[r2SCAN] α-Ti (P63/mmc), +0.5% biaxial strain in the (10-10) plane: electron-phonon mass enhancement parameter λ = 0.569, electron mean free path (EMFP) at 300 K = 2.848 nm; vs experiment: unstrained Ti (P63/mmc): electron–phonon coupling constant 0.38 (by McMillan's formula, from Tc and Debye temperature, mu* = 0.13)